Simulation summary

rev-vdW-DF2 predicts that the (112̄0) silver(I) chloride surface [R3m] (6.3 Å slab) (remark: doubtful: it includes the strain energy of another functional's geometry) has a surface energy σ of 0.18 J m⁻².
PET-MAD-S 1.6 (machine-learned potential) gives the (1 1 0) ordered Hg₀.₅Zn₀.₅S₀.₅Se₀.₅ surface [P222₁] (16.3 Å slab) a surface energy σ of 0.29 J m⁻².
GGA-PBEsol predicts that the (1 1 0) ScHfRuCo surface [F4̄3m] (6.7 Å slab) has a surface energy σ of 2.26 J m⁻².
PET-MAD-S 1.6 (machine-learned potential) predicts that the (1 0 0) Rb₂NaLaF₆ surface [I4/m] (6.3 Å slab) has a surface energy σ of 0.37 J m⁻².
HSEsol gives the (1 0 0) SrAuCuGe₂ surface [I4̄m2] (4.3 Å slab) (remark: doubtful: it includes the strain energy of another functional's geometry) a surface energy σ of 0.98 J m⁻².
HSE12s predicts that the (1 1 0) ordered RbMg₀.₅Cd₀.₅F₃ surface [Fm3̄m] (11.9 Å slab) (remark: doubtful: it includes the strain energy of another functional's geometry) has a surface energy σ of 0.81 J m⁻².
optPBE-vdW gives the (101̄1) BaZn₂Bi₂ surface [P3̄m1] (7.2 Å slab) (remark: doubtful: it includes the strain energy of another functional's geometry) a surface energy σ of 0.31 J m⁻².
vdW-DF3-opt1 predicts that the (1 1 0) Sc₃Ru₂Co surface [P4/mmm] (8.9 Å slab) (remark: doubtful: it includes the strain energy of another functional's geometry) has a surface energy σ of 2.15 J m⁻².
HISS predicts that the (1 1 0) FeRhPdZn surface [F4̄3m] (6.3 Å slab) (remark: doubtful: it includes the strain energy of another functional's geometry) has a surface energy σ of 1.53 J m⁻².
r²SCAN predicts that the (0 0 1) TiCoAl surface [Cmcm] (10.0 Å slab) has a surface energy σ of 2.15 J m⁻².
vdW-DF3-opt2 predicts that the (1 0 0) LaIr₂GeSi surface [I4mm] (4.1 Å slab) (remark: doubtful: it includes the strain energy of another functional's geometry) has a surface energy σ of 1.82 J m⁻².
LDA predicts that the (1 0 0) Tl₂ZnSiTe₄ surface [I4̄2m] (12.5 Å slab) (remark: doubtful: it includes the strain energy of another functional's geometry) has a surface energy σ of 0.26 J m⁻².